Simulation summary

compound, case, functional, remark, log10 of the uptake rate on W(110) over that on ZrO2 (150 °C), log10 of the uptake rate on W(110) over that on ZrO2 (250 °C), log10 of the uptake rate on W(110) over that on ZrO2 (350 °C)
bare W(110) vs. monoclinic ZrO2(-111) hydroxylated to 4.5 nm⁻² bridging OH, "initial uptake of tetrakis(dimethylamido)hafnium after the inhibitor 3-hexyne (100 Pa; a layer with a one-molecule gap in each cell wherever it stays), precursor supplied at 10 Pa", transition-state theory on rev-vdW-DF2//r²SCAN+rVV10 (no better than guessing on published processes), "this method missed its lab check on sticking probabilities; first steps on ideal surfaces, not a film's selectivity; this approach missed its lab check on selectivity; uptake on W(110) is rough; uptake on ZrO2 is rough", -10.4, -10.5, -10.5